{"formula": "C54 titanium digermanide", "sg": "Fddd", "case": "uniaxial strain ∥ [001]: -1.5%, transverse dimensions constant", "xc": "WC", "theoretical VBM–CBM gap [eV]": 0.00, "expt.": "unstrained TiGe2 (Fddd): band gap = 0 eV (metallic, no gap)"}
{"formula": "Pt3NiTa6", "sg": "Amm2", "case": "(100) biaxial strain, ε = +0.75%", "xc": "HSE06", "theoretical VBM–CBM gap [eV]": 0.00}